Within r²SCAN+U, Mn4O7 in R-3 is found to have a density ρ of 4.63 g/cm³ and a signed distance to the hull of all other phases (positive above) of 49 meV per atom.
A neutral La-site vacancy in La2N2S in C2/c (La-rich conditions) was studied in r²SCAN, where its energy of formation equals 5.11 eV.
Within r²SCAN, YCoGeO5 in Pbam is found to have an incompressibility of 201 GPa.
VO2F in Pcca was studied in r²SCAN+rVV10, where its formation energy equals -2.65 eV atom⁻¹.
Within GGA-PBEsol, a (1 0 1)-oriented MoGeSb surface in P4/nmm is found to have a specific surface energy of 0.81 J m⁻².
intermetallic CoNi3Pt2 in P2/m was studied in r²SCAN, where its incompressibility equals 206 GPa.
TeSe2 in C2 was studied in r²SCAN+rVV10, where its density ρ equals 5.48 g/cm³, its signed distance to the hull of all other phases (positive above) equals -5 meV per atom and its cohesive energy E_c equals 2.65 eV atom⁻¹.
Within r²SCAN, a (1 1 0)-oriented half-Heusler HfRhAs surface in F-43m is found to have an E_ad (intact N2, r2SCAN) of -0.81 eV.
CuV3O9 (copper vanadium oxide) in C2/c was studied in r²SCAN, where its G-modulus equals 29 GPa and its modulus of elasticity in tension equals 70 GPa.
Cu16Zn7InSn8NTe7Se24 in Cm was studied in HSEsol, where its average volume per atom equals 23.6 Å3/atom.
Within r²SCAN+rVV10, a (0 0 1)-oriented intermetallic CaLa3Ga4 surface in Pmmn (alternate slab termination) is found to have a work function φ of 2.56 eV.
SrCu2Al2 in I4/mmm was studied in r²SCAN, where its root-mean-square Fermi speed ⟨v_F²⟩^(1/2) equals 7.31 10⁵ m/s.